Relaxed structures from a DFT study of a free-standing (001) film of 10 cation layers cut from rutile (P42/mnm) TiO2; 2×2 cell, with 4 NH3 taken up on each face per 84 Å² cell

They can include metastable forms, forms that only their symmetry keeps from distorting, and reference structures, such as a clean host or a free molecule. Many lattices were held, and may come from another functional. Learned potentials proposed many of the starting structures, and made any amorphous part.

A film (24 H, 8 N, 80 O and 40 Ti atoms), relaxed in r2SCAN+rVV10:
152
Lattice="9.1678 0 0 0 9.1678 0 0 0 32.4" pbc="T T F"
H 3.829 0.407 7.031
H 0.57 3.887 7
H 1.302 8.756 7.195
H 8.991 8.003 7.272
H 5.053 5.114 7.398
H 4.179 1.879 7.724
H 2.031 4.137 7.752
O 4.493 4.431 7.78
N 0.646 8.276 7.798
N 3.784 0.953 7.883
N 1.076 3.797 7.873
H 1.147 2.803 8.126
H 1.088 7.413 8.15
H 2.803 1.083 8.163
H 7.834 2.805 8.469
H 7.021 4.103 9.006
N 7.756 3.439 9.26
O 1.3 1.352 9.437
O 5.988 1.301 9.536
O 5.93 5.905 9.515
O 1.357 6.044 9.479
O 3.299 7.862 9.474
O 7.816 7.886 9.511
O 3.2 3.218 9.632
Ti 4.557 4.573 9.694
Ti 4.569 0.054 9.792
Ti 0.205 4.647 9.782
Ti 0.047 9.115 9.803
Ti 2.407 6.93 10.748
Ti 6.873 6.876 10.702
Ti 2.259 2.255 10.784
Ti 6.784 2.204 10.857
O 8.292 0.976 11.009
O 5.504 3.661 10.989
O 3.66 5.518 11.009
O 8.279 5.491 10.979
O 5.495 8.254 11.035
O 3.662 0.902 11.056
O 0.911 3.665 11.067
O 0.953 8.276 11.068
O 1.381 1.395 12.499
O 5.981 1.395 12.461
O 3.201 3.201 12.477
O 7.766 3.221 12.492
O 1.37 5.98 12.48
O 5.982 5.968 12.468
O 3.204 7.779 12.475
O 7.794 7.805 12.475
Ti 4.59 4.598 12.634
Ti 9.153 0.024 12.693
Ti 9.118 4.618 12.658
Ti 4.585 9.12 12.681
Ti 2.296 2.319 13.816
Ti 2.251 6.848 13.822
Ti 6.884 6.893 13.792
Ti 6.888 2.336 13.858
O 3.691 0.905 13.992
O 8.253 0.921 14.012
O 0.89 3.704 13.985
O 5.477 3.689 13.984
O 3.684 5.498 13.973
O 8.259 5.508 14.01
O 0.904 8.282 14.002
O 5.495 8.269 14.011
O 5.966 1.407 15.45
O 3.19 3.212 15.442
O 7.772 3.207 15.445
O 5.97 5.984 15.442
O 1.387 1.405 15.455
O 1.398 5.986 15.451
O 3.196 7.794 15.458
O 7.779 7.79 15.452
Ti 0.003 0.011 15.629
Ti 4.555 0.03 15.61
Ti 0.026 4.584 15.594
Ti 4.584 4.602 15.595
Ti 2.301 2.306 16.796
Ti 6.858 2.293 16.814
Ti 2.309 6.913 16.82
Ti 6.86 6.889 16.785
O 5.482 3.695 16.946
O 3.676 0.919 16.965
O 8.259 0.918 16.963
O 0.902 3.699 16.961
O 3.68 5.499 16.955
O 8.274 5.498 16.96
O 0.905 8.273 16.97
O 5.481 8.281 16.967
O 1.375 1.395 18.4
O 5.974 1.407 18.412
O 3.179 3.2 18.419
O 7.781 3.219 18.401
O 1.392 5.983 18.426
O 5.98 5.992 18.419
O 3.194 7.782 18.433
O 7.783 7.797 18.4
Ti 9.149 4.639 18.548
Ti 9.156 0.011 18.62
Ti 4.572 4.615 18.582
Ti 4.619 9.141 18.601
Ti 2.286 2.255 19.725
Ti 6.893 2.328 19.735
Ti 6.913 6.902 19.737
Ti 2.277 6.878 19.783
O 3.669 0.905 19.941
O 8.244 0.928 19.934
O 5.487 3.685 19.903
O 3.672 5.495 19.927
O 8.271 5.511 19.922
O 0.897 8.26 19.94
O 5.5 8.271 19.938
O 0.891 3.691 19.952
O 5.918 1.409 21.347
O 5.96 5.953 21.341
O 1.374 1.379 21.376
O 3.213 3.19 21.352
O 7.75 3.263 21.397
O 1.379 5.952 21.413
O 3.216 7.812 21.403
O 7.76 7.787 21.425
Ti 0.095 4.505 21.551
Ti 4.618 4.543 21.622
Ti 9.161 0.002 21.705
Ti 4.468 0.059 21.666
Ti 6.827 2.241 22.615
Ti 2.302 2.346 22.615
Ti 6.668 6.941 22.621
Ti 2.33 6.876 22.722
O 3.659 5.498 22.764
O 3.564 0.981 22.941
O 8.226 1.013 22.899
O 0.879 3.594 22.875
O 0.936 8.181 22.882
O 5.525 8.346 22.934
O 5.578 3.646 22.973
N 8.296 5.762 23.154
H 9.022 6.453 23.359
H 8.257 5.152 23.966
H 4.075 3.371 24.242
H 5.792 0.532 24.261
H 5.724 5.097 24.282
N 3.094 3.242 24.525
N 5.791 6.092 24.528
N 6.226 1.398 24.617
H 4.836 6.433 24.649
O 2.451 6.783 24.634
H 2.703 4.168 24.687
H 1.901 7.473 25.017
H 7.047 1.128 25.147
H 5.565 1.872 25.218
H 3.05 2.693 25.375
H 6.298 6.19 25.4

A film (24 H, 8 N, 80 O and 40 Ti atoms), relaxed in r2SCAN+rVV10:
152
Lattice="9.1678 0 0 0 9.1678 0 0 0 32.4" pbc="T T F"
H 4.133 5.331 7.014
H 0.715 8.625 7.001
H 4.786 8.226 7.05
H 8.757 3.985 7.398
H 6.247 8.818 7.564
H 2.685 4.943 7.736
H 0.44 7.16 7.739
O 0.26 4.558 7.785
N 5.42 8.301 7.837
N 3.602 5.367 7.876
N 0.786 8.11 7.871
H 3.445 6.346 8.142
H 5.716 7.36 8.128
H 1.775 8.028 8.141
H 1.83 1.291 8.494
H 0.542 2.15 8.966
N 1.174 1.404 9.262
O 3.219 7.877 9.441
O 5.874 1.334 9.492
O 3.292 3.178 9.537
O 7.843 3.239 9.51
O 5.893 5.877 9.451
O 7.728 7.802 9.501
O 1.348 5.982 9.634
Ti 0.039 4.591 9.691
Ti 4.537 4.602 9.785
Ti 9.111 8.972 9.793
Ti 4.66 9.112 9.797
Ti 6.879 2.294 10.692
Ti 6.85 6.762 10.745
Ti 2.332 6.916 10.785
Ti 2.4 2.374 10.856
O 3.621 0.87 11.007
O 8.262 0.893 10.978
O 0.932 3.655 10.989
O 5.502 3.673 11.024
O 3.683 5.506 11.048
O 8.235 5.488 11.007
O 5.48 8.204 11.068
O 0.926 8.264 11.076
O 1.367 1.397 12.493
O 5.944 1.368 12.471
O 3.193 3.18 12.462
O 7.784 3.182 12.46
O 1.379 5.961 12.478
O 5.975 5.957 12.474
O 3.187 7.78 12.501
O 7.775 7.789 12.471
Ti 9.144 4.581 12.626
Ti 4.553 0.006 12.685
Ti 9.143 0.035 12.673
Ti 4.628 4.583 12.679
Ti 6.862 2.275 13.784
Ti 2.258 6.856 13.826
Ti 6.894 6.915 13.812
Ti 2.24 2.276 13.855
O 3.661 0.906 14.012
O 8.243 0.905 14.009
O 0.894 3.688 13.982
O 5.483 3.668 14.006
O 3.678 5.471 13.985
O 8.257 5.48 13.974
O 0.884 8.271 13.989
O 5.469 8.259 13.997
O 1.376 1.396 15.447
O 5.958 1.38 15.441
O 3.177 3.196 15.449
O 7.77 3.194 15.438
O 5.96 5.967 15.447
O 7.765 7.767 15.445
O 1.379 5.974 15.452
O 3.184 7.774 15.458
Ti 4.561 0.004 15.615
Ti 4.569 4.586 15.609
Ti 9.157 4.572 15.577
Ti 9.16 9.155 15.623
Ti 2.301 2.305 16.813
Ti 6.858 2.288 16.78
Ti 2.285 6.886 16.813
Ti 6.842 6.854 16.796
O 0.89 3.685 16.949
O 5.471 3.675 16.949
O 3.663 0.9 16.961
O 8.25 0.897 16.956
O 3.669 5.483 16.963
O 8.261 5.484 16.957
O 0.894 8.261 16.965
O 5.473 8.26 16.97
O 1.364 1.381 18.402
O 5.962 1.386 18.406
O 3.166 3.182 18.421
O 7.774 3.199 18.393
O 1.381 5.967 18.422
O 5.973 5.976 18.417
O 3.181 7.77 18.431
O 7.773 7.781 18.398
Ti 9.149 4.611 18.541
Ti 9.139 0 18.615
Ti 4.56 4.601 18.588
Ti 4.611 9.13 18.6
Ti 2.275 2.227 19.735
Ti 6.878 2.306 19.718
Ti 6.915 6.883 19.74
Ti 2.268 6.875 19.774
O 3.657 0.889 19.938
O 8.234 0.913 19.932
O 0.882 3.669 19.949
O 5.478 3.669 19.904
O 3.662 5.481 19.925
O 8.264 5.49 19.913
O 0.882 8.245 19.938
O 5.487 8.251 19.939
O 5.902 1.386 21.339
O 5.963 5.93 21.329
O 1.371 1.359 21.381
O 3.205 3.175 21.36
O 7.741 3.238 21.393
O 1.366 5.926 21.409
O 3.191 7.798 21.399
O 7.756 7.765 21.424
Ti 0.076 4.47 21.549
Ti 4.62 4.522 21.62
Ti 4.464 0.015 21.662
Ti 9.156 9.149 21.708
Ti 6.816 2.204 22.608
Ti 2.3 2.327 22.624
Ti 6.663 6.914 22.616
Ti 2.304 6.831 22.713
O 3.675 5.505 22.759
O 8.205 0.987 22.909
O 0.868 3.567 22.872
O 0.931 8.17 22.88
O 5.51 8.309 22.91
O 3.566 0.965 22.958
O 5.581 3.641 22.965
N 8.287 5.728 23.151
H 9.018 6.409 23.371
H 8.242 5.109 23.955
H 5.064 1.143 24.282
H 4.054 3.414 24.259
H 5.731 5.077 24.266
N 3.074 3.264 24.526
N 5.798 6.069 24.529
N 6.007 1.439 24.569
O 2.327 6.654 24.623
H 2.658 4.185 24.665
H 4.844 6.406 24.656
H 6.524 0.611 24.837
H 1.752 7.321 25.012
H 5.935 2.071 25.358
H 3.034 2.737 25.391
H 6.311 6.154 25.399

A film (24 H, 8 N, 80 O and 40 Ti atoms), relaxed in r2SCAN+rVV10:
152
Lattice="9.1678 0 0 0 9.1678 0 0 0 32.4" pbc="T T F"
H 4.161 5.331 7.026
H 0.703 8.615 7.001
H 5 7.841 7.205
H 5.744 0.157 7.258
H 8.701 4.052 7.392
H 2.693 4.979 7.728
H 0.449 7.152 7.747
O 0.207 4.62 7.779
N 5.479 8.508 7.796
N 3.619 5.379 7.881
N 0.788 8.106 7.873
H 1.781 8.033 8.131
H 3.487 6.36 8.157
H 6.346 8.076 8.151
H 1.787 1.325 8.475
H 0.491 2.149 8.998
N 1.148 1.411 9.262
O 3.229 7.869 9.436
O 5.863 1.35 9.505
O 3.281 3.179 9.535
O 7.843 3.241 9.512
O 5.886 5.871 9.468
O 7.71 7.808 9.476
O 1.355 5.977 9.633
Ti 0.021 4.602 9.689
Ti 4.528 4.6 9.79
Ti 9.102 8.969 9.787
Ti 4.639 9.117 9.797
Ti 6.873 2.295 10.698
Ti 6.824 6.758 10.741
Ti 2.327 6.913 10.785
Ti 2.383 2.38 10.856
O 3.607 0.873 11.006
O 8.255 0.891 10.977
O 0.923 3.664 10.989
O 5.494 3.673 11.03
O 8.232 5.502 11.005
O 3.676 5.506 11.053
O 5.475 8.213 11.065
O 0.919 8.262 11.069
O 1.36 1.402 12.491
O 5.941 1.374 12.472
O 3.186 3.184 12.461
O 7.781 3.189 12.462
O 1.376 5.967 12.477
O 5.97 5.963 12.47
O 3.184 7.784 12.501
O 7.771 7.796 12.474
Ti 9.145 4.585 12.624
Ti 4.553 0.009 12.685
Ti 9.136 0.038 12.67
Ti 4.621 4.585 12.68
Ti 6.86 2.282 13.786
Ti 2.256 6.865 13.826
Ti 6.894 6.919 13.811
Ti 2.236 2.278 13.854
O 3.657 0.911 14.011
O 8.241 0.91 14.008
O 0.89 3.694 13.982
O 5.479 3.672 14.007
O 3.674 5.476 13.986
O 8.253 5.485 13.973
O 0.88 8.276 13.987
O 5.465 8.263 13.997
O 1.372 1.4 15.446
O 5.954 1.385 15.441
O 3.172 3.201 15.448
O 7.766 3.199 15.439
O 5.956 5.971 15.447
O 7.761 7.772 15.444
O 1.374 5.979 15.452
O 3.18 7.779 15.458
Ti 4.556 0.01 15.615
Ti 4.564 4.591 15.609
Ti 9.153 4.578 15.576
Ti 9.156 9.16 15.622
Ti 2.295 2.311 16.813
Ti 6.852 2.293 16.78
Ti 2.279 6.891 16.814
Ti 6.836 6.86 16.796
O 0.886 3.69 16.949
O 5.467 3.68 16.949
O 3.658 0.906 16.96
O 8.246 0.902 16.955
O 3.664 5.488 16.964
O 8.256 5.489 16.957
O 0.889 8.266 16.965
O 5.468 8.265 16.97
O 1.36 1.386 18.401
O 5.958 1.392 18.407
O 3.161 3.187 18.421
O 7.77 3.205 18.393
O 1.377 5.973 18.423
O 5.969 5.981 18.417
O 3.177 7.775 18.432
O 7.768 7.787 18.398
Ti 9.144 4.617 18.54
Ti 9.134 0.006 18.615
Ti 4.555 4.607 18.589
Ti 4.605 9.136 18.6
Ti 2.269 2.233 19.734
Ti 6.874 2.313 19.718
Ti 6.91 6.89 19.739
Ti 2.263 6.881 19.775
O 3.653 0.894 19.939
O 8.23 0.918 19.933
O 0.878 3.675 19.949
O 5.474 3.675 19.904
O 3.658 5.486 19.926
O 8.259 5.496 19.912
O 0.878 8.251 19.938
O 5.482 8.257 19.939
O 5.898 1.392 21.339
O 5.958 5.937 21.33
O 1.367 1.365 21.381
O 3.202 3.18 21.359
O 7.737 3.244 21.393
O 1.363 5.932 21.41
O 3.189 7.803 21.4
O 7.752 7.771 21.422
Ti 0.073 4.478 21.548
Ti 4.615 4.529 21.62
Ti 4.46 0.022 21.662
Ti 9.152 9.156 21.708
Ti 6.812 2.211 22.607
Ti 2.297 2.332 22.624
Ti 6.659 6.921 22.616
Ti 2.302 6.838 22.715
O 3.668 5.507 22.76
O 8.201 0.993 22.909
O 0.866 3.575 22.871
O 0.925 8.174 22.879
O 5.507 8.316 22.91
O 3.563 0.97 22.958
O 5.577 3.646 22.965
N 8.285 5.738 23.151
H 9.014 6.423 23.364
H 8.245 5.123 23.959
H 5.066 1.145 24.284
H 4.051 3.415 24.259
H 5.726 5.083 24.268
N 3.072 3.265 24.528
N 5.792 6.076 24.529
N 6.007 1.445 24.57
O 2.34 6.677 24.627
H 2.657 4.186 24.67
H 4.838 6.413 24.654
H 6.528 0.619 24.838
H 1.769 7.349 25.014
H 5.933 2.077 25.358
H 3.034 2.736 25.391
H 6.303 6.164 25.399
